Computed values

r2SCAN+rVV10 gives recoil-free γ-ray resonance absorption by gold-197 in AuTeCl8 in P-1 an Au quadrupole splitting of -0.38 mm/s, an EFG V_zz (Au) of -3.39 ×10²¹ V/m² and an EFG asymmetry (Au) of 0.56. r2SCAN predicts that a neutral Mo-site vacancy (V(Mo)) in orthorhombic aluminium molybdate (under molybdenum-rich conditions, 8d position at fractional coordinates 0.15, 0.1, 0.38) has an unrelaxed defect formation energy of 17.61 eV and a change in total magnetic moment of 2 μ_B.